Simulation summary

- In4GeSe4 in Pa-3, cubic: hybrid DFT (HSE06) calculated E_gap 1.47 eV
- (111)-oriented Ni2W4C surface in Fd-3m, cubic: DFT (r2SCAN) r²SCAN adsorption energy of H -0.92 eV